Simulation summary

C solute at the Σ5(210)[001] STGB in fcc Ag, ground-state interstitial site, Γ = 1/0.75 atoms/nm²
functional: r2SCAN meta-GGA
remark: this method missed its lab check
segregation energy from an interstitial site in bulk Ag (negative if bound): -0.34 eV